Calculated properties

## Ru (P63/mmc), solute Sn on the (0001) surface, unreconstructed, with the A step (close-packed, with a square microfacet), on the vicinal (01-19) surface with terraces 10.5 Å wide on average, between A and B steps in turn, one Sn per 8.1 Å of step, with Sn in place of a step-edge Ru atom
DFT (PBEsol) results
vertical distance above the unrelaxed step edge: 0.23 Å
lateral offset from the unrelaxed step edge toward the lower terrace: 0.05 Å
minimum Sn-Ru distance: 2.77 Å

## Cu (Fm-3m, #225), H adatom on the (111) surface, fcc-site H* at the step with 2 Cu(terrace) and 1 Cu(step foot) as bonded neighbors, 1 H* per 7.6 Å of close-packed B step (triangular microfacet), unreconstructed vicinal (332), 11.7 Å terraces
DFT (PBEsol) results
vertical distance above the unrelaxed step edge: -1.10 Å
lateral offset from the unrelaxed step edge toward the lower terrace: 2.30 Å
minimum H-Cu distance: 1.71 Å